Calculated properties

Formula & Space group & System & expt. & Method & ΔHf [eV per atom] \\
\hline
MoHf3 & Fm-3m, #225 & - & - & r2SCAN+rVV10 & 0.14 \\
In2VNbC & R3m, #160 & - & - & r²SCAN & -0.36 \\
PbMo6Se8 & R-3 & - & - & r2SCAN+rVV10 & -0.61 \\
Ir2RhTh2Ba & Cmcm, #63 & - & - & GGA-PBE & -0.73 \\
CaCuAl2 & Cmcm & - & - & r²SCAN & -0.37 \\
AgLaSi & P-62m, #189 & - & - & r²SCAN & -0.56 \\
MgF2 & Pnma & - & MgF2 (sellaite, P42/mnm): formation enthalpy -3.8839 eV/atom (298.15 K) & r²SCAN & -3.77 \\
Cu2LaP2 & I4/mmm, #139 & - & - & GGA-PBEsol & -0.80 \\
Cu9Rb2S6 & Pm, #6 & treated as non-magnetic & - & r²SCAN & -0.48 \\
Ti2ZrSc2N5 & C2/m, #12 & - & - & r²SCAN & -2.02 \\
TiIrSn & F-43m & - & - & r²SCAN & -0.67 \\
TlRh3B2 & R3m, #160 & - & - & r2SCAN+rVV10 & -0.29 \\
Al3RuSi2 & I4cm, #108 & - & - & r²SCAN & -0.34 \\
Te2At & P4/nmm, #129 & - & - & r2SCAN+rVV10 & 0.04 \\
Ra5Nb2O11 & Cm, #8 & - & - & r²SCAN & -2.84 \\
Al2Ni3Si & Cmmm, #65 & - & - & r²SCAN & -0.60 \\